Computed values

Crystal & Symmetry & System & Method & Remark & Binding energy of interstitial He to the vacancy (positive if they attract, without zero-point energy) [eV] & Binding energy of interstitial He to the vacancy (positive if they attract, with zero-point energy from r2SCAN) [eV] \\
\hline
dititanium nitride & P4$_{2}$/mnm & helium trapped by the nitrogen vacancy, He next to 4 Ti & r2SCAN+rVV10 on rescaled r2SCAN geometries & not checked against measurements & 0.40 & 0.39 \\